First-principles data

Q: What does transition-state theory on rev-vdW-DF2//r2SCAN+rVV10 (no better than guessing on published processes) give for the initial uptake of tricarbonyl(trimethylenemethane)ruthenium after the inhibitor bis(dimethylamino)dimethylsilane (100 Pa; a layer with a one-molecule gap in each cell wherever it stays, which leaves Co(0001) and SiOCH with none) on bare Co(0001) versus methylated amorphous SiO2 (SiOCH model) with 2.8 Si-CH3 per nm² and 1.4 OH per nm² (under 10 Pa of precursor) (remark: this method missed its lab check on sticking probabilities; first steps on ideal surfaces, not a film's selectivity; one patch of a glass that a learned potential made; the limits are for a further step that takes 1 s or no time; the slab may have a lower form; this approach missed its lab check on selectivity; uptake on Co(0001) may be too high; uptake on SiOCH may be too low)?
A: The lower bound on the uptake rate on Co(0001) relative to that on SiOCH at 250 °C, as log10 is 9.9, the lower bound on the uptake rate on Co(0001) relative to that on SiOCH at 350 °C, as log10 is 9.0, the upper limit of the common logarithm of the uptake rate on Co(0001) divided by that on SiOCH, 250 °C is 12.3 and the upper limit of the common logarithm of the uptake rate on Co(0001) divided by that on SiOCH, 350 °C is 13.1.